Task: estimate the detailed balance with unit sticking on r²SCAN+rVV10//rev-vdW-DF2 result for Al(dmap)Cl2 adsorbed on Al/Cu-terminated θ-CuAl2(101) (dmap: 1-dimethylamino-2-propoxide) (remark: the same calculation in rev-vdW-DF2 missed its lab check on binding energies).
Answer: log10 of the desorption rate constant in s⁻¹ at 200 °C -2.0, log10 of the desorption rate constant in s⁻¹ at 300 °C 1.4 and log10 of the desorption rate constant in s⁻¹ at 400 °C 3.8

Q: What does detailed balance with unit sticking on rev-vdW-DF2 give for adsorbed BF3 on Pt(111) (remark: this method missed its lab check on binding energies)?
A: The log10 of the desorption rate constant in s⁻¹ at 200 °C is 12.8, the log10 of the desorption rate constant in s⁻¹ at 300 °C is 13.0 and the log10 of the desorption rate constant in s⁻¹ at 400 °C is 13.1.

Q: What does detailed balance with unit sticking on r²SCAN+rVV10//rev-vdW-DF2 give for Al(CH3)ClI adsorbed on Al-terminated D023-ZrAl3(110) (remark: the same calculation in rev-vdW-DF2 missed its lab check on binding energies; some starts fell apart, so it may be short-lived)?
A: The log10 of the desorption rate constant in s⁻¹ at 200 °C is -4.3, the log10 of the desorption rate constant in s⁻¹ at 300 °C is -0.6 and the log10 of the desorption rate constant in s⁻¹ at 400 °C is 2.0.

Task: estimate the detailed balance with unit sticking on optB88-vdW//rev-vdW-DF2 result for cyclo[CH(CH3)CH2CH2CH2CH2]/HfSi(210) (Si termination, b < c < a) (remark: the same calculation in rev-vdW-DF2 missed its lab check on binding energies).
Answer: log10 of the desorption rate constant in s⁻¹ at 200 °C 9.0, log10 of the desorption rate constant in s⁻¹ at 300 °C 10.3 and log10 of the desorption rate constant in s⁻¹ at 400 °C 11.2

Task: estimate the detailed balance with unit sticking on rev-vdW-DF2 result for Al(CH3)F2 on the Al-terminated (100) surface of NiAl (remark: this method missed its lab check on binding energies).
Answer: log10 of the desorption rate constant in s⁻¹ at 200 °C -9.0, log10 of the desorption rate constant in s⁻¹ at 300 °C -4.5 and log10 of the desorption rate constant in s⁻¹ at 400 °C -1.3

Q: What does detailed balance with unit sticking on rev-vdW-DF2 give for Cu(iPr-amd) adsorbed on Cu(111) (iPr-amd: N,N'-diisopropylacetamidinate) (remark: this method missed its lab check on binding energies)?
A: The log10 of the desorption rate constant in s⁻¹ at 400 °C is -2.4.

Task: estimate the detailed balance with unit sticking on rev-vdW-DF2 result for Al(C2H5)I2 adsorbed on Al/Cu-terminated η2-CuAl(001) (axes b < c < a) (remark: this method missed its lab check on binding energies).
Answer: log10 of the desorption rate constant in s⁻¹ at 200 °C -6.1, log10 of the desorption rate constant in s⁻¹ at 300 °C -2.0 and log10 of the desorption rate constant in s⁻¹ at 400 °C 0.9

Task: estimate the detailed balance with unit sticking on rev-vdW-DF2 result for HCHO adsorbed on the Al/Ru-terminated RuAl(110) surface (remark: this method missed its lab check on binding energies).
Answer: log10 of the desorption rate constant in s⁻¹ at 200 °C -0.7, log10 of the desorption rate constant in s⁻¹ at 300 °C 2.4 and log10 of the desorption rate constant in s⁻¹ at 400 °C 4.6

Q: What does detailed balance with unit sticking on r²SCAN+rVV10//rev-vdW-DF2 give for cyclo[CH(SiH3)CHCHCHCH] adsorbed on Si-terminated Mo5Si3(110) (remark: the same calculation in rev-vdW-DF2 missed its lab check on binding energies; some starts fell apart, so it may be short-lived)?
A: The log10 of the desorption rate constant in s⁻¹ at 200 °C is -1.3, the log10 of the desorption rate constant in s⁻¹ at 300 °C is 2.4 and the log10 of the desorption rate constant in s⁻¹ at 400 °C is 4.9.

Q: What does detailed balance with unit sticking on r²SCAN+rVV10//rev-vdW-DF2 give for Co(acac)2 adsorbed on Al/Co-terminated CoAl(110) (acac: acetylacetonate) (remark: the same calculation in rev-vdW-DF2 missed its lab check on binding energies; the energy of spin polarization is rev-vdW-DF2's; the program warned about an electronic state; may be bound too weakly, as this method favours another spin; the slab's lower magnetic state isn't used)?
A: The log10 of the desorption rate constant in s⁻¹ at 200 °C is -13.4, the log10 of the desorption rate constant in s⁻¹ at 300 °C is -7.1 and the log10 of the desorption rate constant in s⁻¹ at 400 °C is -2.6.

Task: estimate the detailed balance with unit sticking on r²SCAN+rVV10//rev-vdW-DF2 result for CH3C(CH3)NH adsorbed on Hf/N-terminated HfN(100) (remark: the same calculation in rev-vdW-DF2 missed its lab check on binding energies).
Answer: log10 of the desorption rate constant in s⁻¹ at 200 °C -5.8, log10 of the desorption rate constant in s⁻¹ at 300 °C -1.7 and log10 of the desorption rate constant in s⁻¹ at 400 °C 1.2

Q: What does detailed balance with unit sticking on r²SCAN+rVV10//rev-vdW-DF2 give for Rh(cod)Cp adsorbed on Rh(100) (cod: 1,5-cyclooctadiene) (remark: the same calculation in rev-vdW-DF2 missed its lab check on binding energies)?
A: The log10 of the desorption rate constant in s⁻¹ at 200 °C is -8.0, the log10 of the desorption rate constant in s⁻¹ at 300 °C is -3.6 and the log10 of the desorption rate constant in s⁻¹ at 400 °C is -0.5.

Q: What does detailed balance with unit sticking on rev-vdW-DF2 give for cyclo[CH2CH2CH2CH2CH2CH2] adsorbed on Si-terminated C49-TiSi2(021) (axes a < c < b) (remark: this method missed its lab check on binding energies)?
A: The log10 of the desorption rate constant in s⁻¹ at 200 °C is 11.4, the log10 of the desorption rate constant in s⁻¹ at 300 °C is 12.0 and the log10 of the desorption rate constant in s⁻¹ at 400 °C is 12.3.

Task: estimate the detailed balance with unit sticking on rev-vdW-DF2 result for adsorbed Co(CH2CHCH2)(CO)3 on Co(0001) (remark: this method missed its lab check on binding energies; a ligand is bound by another atom than usual).
Answer: log10 of the desorption rate constant in s⁻¹ at 200 °C -9.7, log10 of the desorption rate constant in s⁻¹ at 300 °C -4.7 and log10 of the desorption rate constant in s⁻¹ at 400 °C -1.2

Q: What does detailed balance with unit sticking on rev-vdW-DF2 give for SiBr3N(CH3)2 adsorbed on Si-terminated ZrSi2(021) (axes c < a < b) (remark: this method missed its lab check on binding energies)?
A: The log10 of the desorption rate constant in s⁻¹ at 200 °C is 10.7, the log10 of the desorption rate constant in s⁻¹ at 300 °C is 11.9 and the log10 of the desorption rate constant in s⁻¹ at 400 °C is 12.8.

Q: What does detailed balance with unit sticking on r²SCAN+rVV10//rev-vdW-DF2 give for Co(EtCp)2 adsorbed on Co/Si-terminated CoSi2(110) (remark: the same calculation in rev-vdW-DF2 missed its lab check on binding energies)?
A: The log10 of the desorption rate constant in s⁻¹ at 200 °C is 1.7, the log10 of the desorption rate constant in s⁻¹ at 300 °C is 4.7 and the log10 of the desorption rate constant in s⁻¹ at 400 °C is 6.8.

Task: estimate the detailed balance with unit sticking on rev-vdW-DF2 result for SiCl3OC(CH3)(CHC(CH3)(O)) adsorbed on Sc/Si-terminated ScSi(010) (axes c < a < b) (remark: this method missed its lab check on binding energies; a lower, chelated state may have been missed).
Answer: log10 of the desorption rate constant in s⁻¹ at 200 °C -16.7, log10 of the desorption rate constant in s⁻¹ at 300 °C -10.5 and log10 of the desorption rate constant in s⁻¹ at 400 °C -6.2

Task: estimate the detailed balance with unit sticking on r²SCAN+rVV10//rev-vdW-DF2 result for Si2H6 on a NiSi(010) surface terminated by both Ni and Si atoms (indexed with b < a < c) (remark: the same calculation in rev-vdW-DF2 missed its lab check on binding energies; an adsorbate has partly split).
Answer: log10 of the desorption rate constant in s⁻¹ at 200 °C -0.8, log10 of the desorption rate constant in s⁻¹ at 300 °C 2.4 and log10 of the desorption rate constant in s⁻¹ at 400 °C 4.6

Q: What does detailed balance with unit sticking on r²SCAN+rVV10//rev-vdW-DF2 give for MeCpH/Ir(100) (MeCpH: 1-methylcyclopentadiene) (remark: the same calculation in rev-vdW-DF2 missed its lab check on binding energies)?
A: The log10 of the desorption rate constant in s⁻¹ at 200 °C is -17.6, the log10 of the desorption rate constant in s⁻¹ at 300 °C is -11.2 and the log10 of the desorption rate constant in s⁻¹ at 400 °C is -6.7.